We ran DFT (LDA) on SrO:Be (rock salt, 1 Be_Sr in 16 f.u.) (stress-free R3m crystal, a ≤ b ≤ c along the pseudocubic cell edges) (remark: not checked against measurements; includes local shifts around the defects) and found that its mean polar displacement of Sr along a is 0.039 Å, its mean polar displacement of Sr along b is 0.039 Å, its mean polar displacement of Sr along c is 0.039 Å and its ionic polarization from formal charges is 13.7 μC/cm².